Calculated properties

BaAuSn [P63/mmc, no. 194], Bi_Sn center, substitution level 1/8
functional: DFT-PBEsol
density of states N(E) averaged over approximately EF ± 0.4 eV: 0.755 states/eV per atom

Ti2ZrMoSe8, Sb substituting for Se (next to 1 Mo and 2 Ti) in a sheet, 1 in 16
functional: DFT (LDA)
density of states N(E) averaged over approximately EF ± 0.4 eV: 0.492 states/eV per atom
total magnetic moment per cell: 0.000 Bohr magnetons
maximum local spin moment: 0.000 Bohr magnetons

Ir3Rh5Co8 [P3m1], Cu substituting for Co (site 8 of 8), 12.5% Cu
functional: rev-vdW-DF2
density of states N(E) averaged over approximately EF ± 0.4 eV: 1.188 states/eV per atom
degree of spin polarisation around EF: -20.49 %
total magnetic moment per cell: 13.03 Bohr magnetons
maximum local spin moment: 1.764 Bohr magnetons

Ba3InSb2O9 [P-3m1, no. 164], Va_Ba (q = 0) center (site 1 of 2), supercell of 45 atoms
functional: mBEEF
density of states N(E) averaged over approximately EF ± 0.4 eV: 0.033 states/eV per atom

NbMo4SSe9 [Cm, no. 8]
functional: r2SCAN+D3(BJ)
density of states N(E) averaged over approximately EF ± 0.4 eV: 0.341 states/eV per atom

ZrNi3Ge2 [P63/mmc]
functional: r2SCAN+SOC
density of states N(E) averaged over approximately EF ± 0.4 eV: 0.602 states/eV per atom

Mg2Sc2Ag3Zn [P-4m2]
functional: SG4
density of states N(E) averaged over approximately EF ± 0.4 eV: 0.585 states/eV per atom

CaPt3Si [I4mm, no. 107]
functional: AM05
density of states N(E) averaged over approximately EF ± 0.4 eV: 0.302 states/eV per atom

Ti4ZnAl11 [P4mm], Ga substituting for Al (site 6 of 7), 2.27% Ga
functional: DFT-PBEsol
density of states N(E) averaged over approximately EF ± 0.4 eV: 0.360 states/eV per atom

MnFeRh4Al2 [P4/mmm, no. 123]
functional: TM
density of states N(E) averaged over approximately EF ± 0.4 eV: 0.369 states/eV per atom
degree of spin polarisation around EF: -0.74 %
maximum local spin moment: 3.656 Bohr magnetons

Ga2Al3O8 [C2/m, no. 12], S_O center (site 1 of 3), substitution level 1/16
functional: DFT-HSE06
remark: doubtful: this method may have relaxed the cell to another structure than the given one
density of states N(E) averaged over approximately EF ± 0.4 eV: 0.013 states/eV per atom

Ti3Se2 [I4/mmm], P substituting for Se, 1 in 10
functional: HSE06+D3(BJ)
density of states N(E) averaged over approximately EF ± 0.4 eV: 0.403 states/eV per atom

Sn2Si9C [P3m1, no. 156], Ga_Si center (site 6 of 9), substitution level 1/27
functional: DFT-HSE06
density of states N(E) averaged over approximately EF ± 0.4 eV: 0.059 states/eV per atom

Fe13Si2 [P-1, no. 2], Pb_Si center, substitution level 1/4
functional: DFT-r2SCAN
density of states N(E) averaged over approximately EF ± 0.4 eV: 0.566 states/eV per atom
degree of spin polarisation around EF: -36.14 %
total magnetic moment per cell: 66.29 Bohr magnetons
maximum local spin moment: 2.811 Bohr magnetons

Ba2MgCu2 [P4/mbm], neutral Ba vacancy, 40-atom cell
functional: DFT-r2SCAN
density of states N(E) averaged over approximately EF ± 0.4 eV: 0.637 states/eV per atom

Mn6AlGa [P4/mmm]
functional: SOGGA
density of states N(E) averaged over approximately EF ± 0.4 eV: 1.356 states/eV per atom
degree of spin polarisation around EF: 16.79 %
maximum local spin moment: 1.033 Bohr magnetons
magnetocrystalline anisotropy energy (MAE, easy axis positive): -0.068 meV per atom
magnetocrystalline anisotropy constant K (K > 0 for an easy axis): -0.962 MJ/m³
μ_orb of the most magnetic element: 0.005 Bohr magnetons

Nb6Mo5Al [C2/m, no. 12], Va_Mo (q = 0) center (site 3 of 3), supercell of 24 atoms
functional: optB88-vdW
density of states N(E) averaged over approximately EF ± 0.4 eV: 0.742 states/eV per atom

TaRu3Si2 [P4/mmm, no. 123]
functional: DFT-r2SCAN
remark: doubtful: the average over energy may be far from the value at the Fermi level itself, and can even change the other way
density of states N(E) averaged over approximately EF ± 0.4 eV: 0.503 states/eV per atom

Hf3ZrTiN5 [R3m, no. 160]
functional: DFT-r2SCAN
density of states N(E) averaged over approximately EF ± 0.4 eV: 0.321 states/eV per atom

TaNbCAs [P63mc, no. 186]
functional: DFT-HSE06
density of states N(E) averaged over approximately EF ± 0.4 eV: 0.268 states/eV per atom

Sr7CaSb2As2 [Imma, no. 74], dopants far apart
functional: HSE12
density of states N(E) averaged over approximately EF ± 0.4 eV: 0.377 states/eV per atom

LaNb2Ni9 [C2/m, no. 12]
functional: DFT-r2SCAN
density of states N(E) averaged over approximately EF ± 0.4 eV: 1.085 states/eV per atom

Nb6InS8 [P3, no. 143], Se_S center (site 4 of 4), 12.5% Se doping
functional: r2SCAN-L
density of states N(E) averaged over approximately EF ± 0.4 eV: 0.322 states/eV per atom

SrMg2Rh2 [I4/mmm, no. 139], H_i (q = 0) center, supercell of 25 atoms
functional: DFT-r2SCAN
density of states N(E) averaged over approximately EF ± 0.4 eV: 0.375 states/eV per atom